r²SCAN+rVV10 predicts that MgHg2Se3 in Imm2 has a density of 6.56 g/cm³, an energy above competing phases of 36 meV/atom and a cohesive energy of 2.52 eV/atom.